Computed values

According to r2SCAN+rVV10, H-saturated 4H-SiC(000$\bar{1}$) (one H on each topmost C) after 1.0 HF/nm² of adsorption (0.98 nm² cell) (remark: a rebuilt layer, which a real surface needn't reach; from a provisional projection; on the hexagonally stacked one of this polytype's two terraces) has a mean ICOHP of the intact back bonds to C before the modification (surface Si bonded to 1 F of the added atoms) of -7.27 eV and a mean ICOHP of the intact back bonds to C after the modification (surface Si bonded to 1 F of the added atoms) of -7.41 eV.